Crystal	Space group	Case	Functional	Remark	Migration barrier at a hydrostatic volume change of +1.5% [eV]	Migration barrier at +2% biaxial strain in the (001) plane in the most favourable orientation [eV]	Migration barrier at -1% strain under uniaxial stress along [110] in the most favourable orientation [eV]	Migration barrier at +1% strain under uniaxial stress along [110] in the most favourable orientation [eV]
zinc blende indium phosphide	F-43m, cubic	migration of the As_P–V_P pair, path: the lowest for long-range travel, charge -1	r²SCAN	a rival form or path lies close; this method missed its lab check	2.111	2.026	2.142	2.102